## Ta2CN [#187], neutral C-on-N antisite defect, 32-site supercell
vdW-DF-C09 results
density of states within about 0.4 eV of the Fermi level: 0.538 states/eV per atom

## TiNbO4 [#8], substitutional N impurity at the O site (site 7 of 9), N doping level: 8.33%
DFT-HSE06 results
remark: doubtful: the result may have an error that comes from the set-up or the analysis
density of states within about 0.4 eV of the Fermi level: 0.027 states/eV per atom

## Ta5Sb4 [I4/m], neutral Ta vacancy (13-fold site), 27-atom cell
r²SCAN-L results
density of states within about 0.4 eV of the Fermi level: 0.483 states/eV per atom

## Ir7Cu [#225]
vdW-DF3-opt2 results
density of states within about 0.4 eV of the Fermi level: 1.201 states/eV per atom

## NbSe2 (niobium diselenide) [#194]
HSE06+D3(BJ) results
density of states within about 0.4 eV of the Fermi level: 0.479 states/eV per atom

## Hf4RhAu [#123]
DFT-HSE06 results
density of states within about 0.4 eV of the Fermi level: 0.421 states/eV per atom

## Cr3Si-type Nb3Pt, substitutional Zn impurity at the Pt site, sublattice concentration 1/8
DFT-HSE06 results
density of states within about 0.4 eV of the Fermi level: 0.735 states/eV per atom

## NbCrN [#129], substitutional Al impurity at the Cr site, sublattice concentration 1/8
HISS results
density of states within about 0.4 eV of the Fermi level: 0.207 states/eV per atom

## Y3Pt2Ni [#11], neutral Pt vacancy defect (next to 2 Ni and 7 Y), 24-site supercell
DFT-HSE06 results
density of states within about 0.4 eV of the Fermi level: 0.560 states/eV per atom

## Zr4O [R-3], neutral O interstitial, 30-atom cell
HISS results
density of states within about 0.4 eV of the Fermi level: 0.329 states/eV per atom

## 4Hb-tantalum(IV) sulfide
HSE06+D3(BJ) results
density of states within about 0.4 eV of the Fermi level: 0.433 states/eV per atom

## HfCoAl5 [#123]
HSE12s results
density of states within about 0.4 eV of the Fermi level: 0.256 states/eV per atom